formula  system  theory  remark  result
C_i in the interfacial region of Si<sub>4</sub>O<sub>5</sub>N<sub>2</sub> on Si(001)  0.7 Å into the Si from interface 2, bonded to 1 H + 3 Si at charge +2, bonded to 3 Si at charge -2  HISS  one site in one model; one charge is only metastable; includes a wider rearrangement of the stack; its rebonding leaves an atom further out short of a bond; not converged with the cell's size; the same calculation in HSE06 missed its lab check  E<sub>t</sub> − E<sub>v</sub> (-1/-2), Si 1.87 eV
near-interface hydrogen interstitial in SiO<sub>2</sub>/Si(001) model 2  1.1 Å into the Si from interface 1, bonded to 2 Si at charge +1, bonded to 1 Si at charge -1  TASK  one site in one model; a metastable level in HSE06; includes a wider rearrangement of the stack; the same calculation in HSE06 missed its lab check  E<sub>t</sub> − E<sub>v</sub> (+1/0), Si 0.62 eV